We ran DFT-r2SCAN on Al2CoFe (110) (space group Fm-3m) (4.0 Å thick layer) (remark: doubtful: it includes the strain energy of another functional's geometry) and found that its surface energy γ is 1.98 J/m².

We ran DFT-HSE06 on a neutral Se vacancy (site 2 of 2) in Pb3S2Se (space group Cm) (36-atom cell) and found that its calculated largest eigenvalue gap in the neighborhood of the Fermi level is 0.642 eV and its calculated HOMO-LUMO gap is 0.226 eV.

When a silver-for-niobium substitution (Ag_Nb) in niobium(II) sulfide (space group P-3m1) (1/18 substitution) is calculated with DFT-HSE06, the density of states within about 0.4 eV of the Fermi energy is 0.439 states/eV per atom.

We ran DFT-r2SCAN on Zn3MgS2Te2 (space group Pm) and found that its calculated largest eigenvalue gap in the neighborhood of the Fermi level is 1.212 eV and its calculated HOMO-LUMO gap is 1.212 eV.